* InScO3 (R32, No. 155), (0001) in-plane biaxial strain of -1%: r²SCAN strain component in the direction normal to (0001) 1.006 %